Calculated properties

formula & symmetry & case & theory & remark & Zr 3d binding energy shift with respect to the pristine bulk [eV] & initial-state term of ΔE$_B$(Zr 3d) (defective minus perfect crystal) [eV] & core-hole screening component of the zirconium 3d XPS chemical shift vs. the defect-free crystal [eV] \\
\hline
monoclinic ZrO$_2$ & P2$_1$/c, no. 14 & complex of O-site Cl and O-site N (ClO–NO), charge 0, on the O site with 3 Zr at 2.05 to 2.16 Å and the O site with 4 Zr at 2.15 to 2.27 Å, atom: Zr with 5 O at 2.05 to 2.21 Å, 1 N at 2.12 Å and 1 Cl at 2.44 Å, 2.1 Å from the defect & r²SCAN ΔSCF & such values missed their lab check, which had only other elements & -0.45 & -0.26 & -0.19 \\